With SevenNet-l3i5 (machine-learned potential), we obtain for orthorhombic MnRh [Pmma] (remark: not the ground state) a formation energy of -0.15 eV atom⁻¹. With r²SCAN, we obtain for orthorhombic GaAlPSb [P2221] a formation energy of -0.36 eV atom⁻¹.